First-principles data

HSE06 + spin-orbit coupling run on MgBa2SbAs (No. 36), p-type conduction finished: largest ratio of power factor to scattering time at 300 K = 5.2 ×10¹⁰ W/(m K² s), largest ratio of power factor to scattering time at 600 K = 14 ×10¹⁰ W/(m K² s), largest ratio of power factor to scattering time at 900 K = 22 ×10¹⁰ W/(m K² s)
r2SCAN + spin-orbit coupling run on vacancy-ordered double perovskite HfCs2I6, conduction electrons finished: largest ratio of power factor to scattering time at 300 K = 19 ×10¹⁰ W/(m K² s), largest ratio of power factor to scattering time at 600 K = 24 ×10¹⁰ W/(m K² s), largest ratio of power factor to scattering time at 900 K = 23 ×10¹⁰ W/(m K² s)
HSE06 + spin-orbit coupling run on AlYSr2S5 (No. 36), conduction electrons finished: largest ratio of power factor to scattering time at 300 K = 3.8 ×10¹⁰ W/(m K² s), largest ratio of power factor to scattering time at 600 K = 11 ×10¹⁰ W/(m K² s), largest ratio of power factor to scattering time at 900 K = 18 ×10¹⁰ W/(m K² s)
r2SCAN + spin-orbit coupling run on FeNbP (No. 62), p-type conduction (remark: The undoped crystal's own electrons and holes change the coefficient by 10 μV/K or more up to 10²¹ per cm³ at 300 K, up to 10²¹ at 600 K and up to 10²¹ at 900 K, and the second set's often at heavier doping and lower temperature too. Those values, of which some even have their sign reversed, hang on the overlap, and on giving electrons and holes the same relaxation time. r2SCAN can close a real gap) finished: largest ratio of power factor to scattering time at 900 K = 0.19 ×10¹⁰ W/(m K² s)
HSE06 + spin-orbit coupling run on GaBiCaB2O7 (No. 35), conduction electrons finished: largest ratio of power factor to scattering time at 300 K = 5.7 ×10¹⁰ W/(m K² s), largest ratio of power factor to scattering time at 600 K = 9.3 ×10¹⁰ W/(m K² s), largest ratio of power factor to scattering time at 900 K = 9.0 ×10¹⁰ W/(m K² s)
HSE06 + spin-orbit coupling run on InGeTe3 (No. 162), p-type conduction finished: highest power factor normalised by the relaxation time at 300 K with a Seebeck coefficient of magnitude no less than 100 microvolts per K = 4.2 ×10¹⁰ W/(m K² s)
HSE06 + spin-orbit coupling run on ZnIn2SnAs4 (I-42m), holes finished: highest power factor normalised by the relaxation time at 300 K with a Seebeck coefficient of magnitude no less than 100 microvolts per K = 5.4 ×10¹⁰ W/(m K² s), highest power factor normalised by the relaxation time at 600 K with a Seebeck coefficient of magnitude no less than 100 microvolts per K = 24 ×10¹⁰ W/(m K² s)
r2SCAN + spin-orbit coupling run on Ho2O2S (P-3m1), electrons finished: highest power factor normalised by the relaxation time at 600 K with a Seebeck coefficient of magnitude no less than 100 microvolts per K = 20 ×10¹⁰ W/(m K² s)
r2SCAN + spin-orbit coupling run on TeO3 (Pnna), electrons finished: largest ratio of power factor to scattering time at 300 K = 2.7 ×10¹⁰ W/(m K² s), largest ratio of power factor to scattering time at 600 K = 7.4 ×10¹⁰ W/(m K² s), largest ratio of power factor to scattering time at 900 K = 13 ×10¹⁰ W/(m K² s)
r2SCAN + spin-orbit coupling run on In2Se3 (Cc), holes (remark: The undoped crystal's own electrons and holes change the coefficient by 10 μV/K or more up to 10¹⁸ per cm³ at 900 K, and the second set's often at heavier doping and lower temperature too. Those values hang on the gap, and on giving electrons and holes the same relaxation time. r2SCAN usually makes a gap too narrow. HSE06 gives these bands a gap of 1.43 eV) finished: largest ratio of power factor to scattering time at 300 K = 7.1 ×10¹⁰ W/(m K² s), largest ratio of power factor to scattering time at 600 K = 18 ×10¹⁰ W/(m K² s), largest ratio of power factor to scattering time at 900 K = 25 ×10¹⁰ W/(m K² s)
HSE06 + spin-orbit coupling run on Ag2Ba3S4 (No. 12), conduction electrons finished: highest power factor normalised by the relaxation time at 300 K with a Seebeck coefficient of magnitude no less than 100 microvolts per K = 5.1 ×10¹⁰ W/(m K² s)
r2SCAN + spin-orbit coupling run on Aurivillius-phase Ta2Bi2SrO9 (No. 36), conduction electrons finished: largest ratio of power factor to scattering time at 300 K = 6.5 ×10¹⁰ W/(m K² s), largest ratio of power factor to scattering time at 600 K = 16 ×10¹⁰ W/(m K² s), largest ratio of power factor to scattering time at 900 K = 27 ×10¹⁰ W/(m K² s)
r2SCAN + spin-orbit coupling run on BeZn2O3 (No. 44), p-type conduction finished: largest ratio of power factor to scattering time at 300 K = 10 ×10¹⁰ W/(m K² s), largest ratio of power factor to scattering time at 600 K = 25 ×10¹⁰ W/(m K² s), largest ratio of power factor to scattering time at 900 K = 43 ×10¹⁰ W/(m K² s)
r2SCAN + spin-orbit coupling run on KAuSe2 (P4/mbm), electrons (remark: The undoped crystal's own electrons and holes change the coefficient by 10 μV/K or more up to 10¹⁹ per cm³ at 900 K, and the second set's often at heavier doping and lower temperature too. Those values hang on the gap, and on giving electrons and holes the same relaxation time. r2SCAN usually makes a gap too narrow. HSE06 gives these bands a gap of 1.60 eV) finished: largest ratio of power factor to scattering time at 300 K = 45 ×10¹⁰ W/(m K² s), largest ratio of power factor to scattering time at 600 K = 92 ×10¹⁰ W/(m K² s), largest ratio of power factor to scattering time at 900 K = 120 ×10¹⁰ W/(m K² s)
r2SCAN + spin-orbit coupling run on K2Ag4S3 (C2/m), electrons (remark: The undoped crystal's own electrons and holes change the coefficient by 10 μV/K or more up to 10¹⁸ per cm³ at 600 K and up to 10¹⁹ at 900 K, and the second set's often at heavier doping and lower temperature too. Those values hang on the gap, and on giving electrons and holes the same relaxation time. r2SCAN usually makes a gap too narrow. HSE06 gives these bands a gap of 0.88 eV) finished: largest ratio of power factor to scattering time at 300 K = 2.1 ×10¹⁰ W/(m K² s), largest ratio of power factor to scattering time at 600 K = 5.4 ×10¹⁰ W/(m K² s), largest ratio of power factor to scattering time at 900 K = 8.3 ×10¹⁰ W/(m K² s)
r2SCAN + spin-orbit coupling run on BaMoO4 (P21/m), electrons (remark: The electrons are so heavy that they may hop rather than move in bands, which the calculation assumes) finished: largest ratio of power factor to scattering time at 300 K = 14 ×10¹⁰ W/(m K² s), largest ratio of power factor to scattering time at 600 K = 14 ×10¹⁰ W/(m K² s), largest ratio of power factor to scattering time at 900 K = 13 ×10¹⁰ W/(m K² s)
HSE06 + spin-orbit coupling run on RhScF6 (No. 148), p-type conduction (remark: The holes are so heavy that they may hop rather than move in bands, which the calculation assumes) finished: largest ratio of power factor to scattering time at 300 K = 7.0 ×10¹⁰ W/(m K² s), largest ratio of power factor to scattering time at 600 K = 6.2 ×10¹⁰ W/(m K² s), largest ratio of power factor to scattering time at 900 K = 6.0 ×10¹⁰ W/(m K² s)
HSE06 + spin-orbit coupling run on CaSr2P2 (No. 36), conduction electrons finished: largest ratio of power factor to scattering time at 300 K = 6.9 ×10¹⁰ W/(m K² s), largest ratio of power factor to scattering time at 600 K = 19 ×10¹⁰ W/(m K² s), largest ratio of power factor to scattering time at 900 K = 30 ×10¹⁰ W/(m K² s)
r2SCAN + spin-orbit coupling run on SnHg2SiAs4 (No. 82), p-type conduction (remark: The undoped crystal's own electrons and holes change the coefficient by 10 μV/K or more up to 10¹⁹ per cm³ at 300 K, up to 10²⁰ at 600 K and up to 10²⁰ at 900 K, and the second set's often at heavier doping and lower temperature too. Those values, of which some even have their sign reversed, hang on the gap, and on giving electrons and holes the same relaxation time. r2SCAN usually makes a gap too narrow) finished: largest ratio of power factor to scattering time at 300 K = 8.8 ×10¹⁰ W/(m K² s), largest ratio of power factor to scattering time at 600 K = 31 ×10¹⁰ W/(m K² s), largest ratio of power factor to scattering time at 900 K = 53 ×10¹⁰ W/(m K² s)
HSE06 + spin-orbit coupling run on Sn2ZnMgAs4 (No. 82), p-type conduction finished: highest power factor normalised by the relaxation time at 300 K with a Seebeck coefficient of magnitude no less than 100 microvolts per K = 6.1 ×10¹⁰ W/(m K² s), highest power factor normalised by the relaxation time at 600 K with a Seebeck coefficient of magnitude no less than 100 microvolts per K = 26 ×10¹⁰ W/(m K² s)
r2SCAN + spin-orbit coupling run on Ni4Ti2HfSb4 (No. 121), p-type conduction (remark: The undoped crystal's own electrons and holes change the coefficient by 10 μV/K or more up to 10¹⁸ per cm³ at 600 K and up to 10¹⁹ at 900 K, and the second set's often at heavier doping and lower temperature too. Those values, of which some even have their sign reversed, hang on the gap, and on giving electrons and holes the same relaxation time. HSE06 gives these bands a gap of 0.88 eV) finished: largest ratio of power factor to scattering time at 300 K = 34 ×10¹⁰ W/(m K² s), largest ratio of power factor to scattering time at 600 K = 58 ×10¹⁰ W/(m K² s), largest ratio of power factor to scattering time at 900 K = 65 ×10¹⁰ W/(m K² s)
HSE06 + spin-orbit coupling run on K4ZnP2 (R-3m), holes finished: largest ratio of power factor to scattering time at 300 K = 17 ×10¹⁰ W/(m K² s), largest ratio of power factor to scattering time at 600 K = 19 ×10¹⁰ W/(m K² s), largest ratio of power factor to scattering time at 900 K = 19 ×10¹⁰ W/(m K² s)
r2SCAN + spin-orbit coupling run on HgCu2SiSe2S2 (No. 42), conduction electrons (remark: The undoped crystal's own electrons and holes change the coefficient by 10 μV/K or more up to 10¹⁸ per cm³ at 600 K and up to 10¹⁹ at 900 K, and the second set's often at heavier doping and lower temperature too. Those values hang on the gap, and on giving electrons and holes the same relaxation time. r2SCAN usually makes a gap too narrow. HSE06 gives these bands a gap of 1.30 eV) finished: largest ratio of power factor to scattering time at 300 K = 5.1 ×10¹⁰ W/(m K² s), largest ratio of power factor to scattering time at 600 K = 16 ×10¹⁰ W/(m K² s), largest ratio of power factor to scattering time at 900 K = 30 ×10¹⁰ W/(m K² s)
HSE06 + spin-orbit coupling run on CaB6 (No. 221), p-type conduction finished: largest ratio of power factor to scattering time at 300 K = 13 ×10¹⁰ W/(m K² s), largest ratio of power factor to scattering time at 600 K = 38 ×10¹⁰ W/(m K² s), largest ratio of power factor to scattering time at 900 K = 71 ×10¹⁰ W/(m K² s)